First-principles data

formula	space group	case	method	near-Fermi-level density of states (DOS, window half-width ≈ 0.2 eV) [states/eV per atom]
Sr2Ti2As2OF2	I4/mmm	(100) face, 6.0 Å film	LDA	0.678
SrTaIr	P4/nmm	(100) face, 11.3 Å film	HSE06	0.575